DFT results

At the ωB97M-V without VV10//ωB97X-D3(BJ) level, gaseous SbCl2(NHtBu) (name: (tert-butylamido)dichloroantimony) (remark: not checked against measurements) shows a mean static electronic polarisability of 19.0 Å3.